DFT results

We ran r²SCAN+rVV10 on CrV₂Ti₃N₆ in C2/m, #12 (remark: doubtful: the reference from which the result counts may be unsound) and found that its mixing energy relative to TiCrN₂ and TiVN₂ in the R3̄m structure is 0.413 meV atom⁻¹.